Computed values

| compound | space group | method | result |
|---|---|---|---|
| InGa2N3 | Cmc21 | hybrid DFT (HSE06) | theoretical direct band gap 2.19 eV; density 6.52 g/cc |
| Rb3NaRuBr6 | R-3c, #167 | hybrid DFT (HSE06) | theoretical direct band gap 3.18 eV |
| K2MgGe | Cmcm, #63 | hybrid DFT (HSE06) | theoretical direct band gap 0.57 eV; theoretical band gap with SOC 0.21 eV |
| monoclinic Ag3VO4 | - | hybrid DFT (HSE06) | theoretical direct band gap 2.42 eV |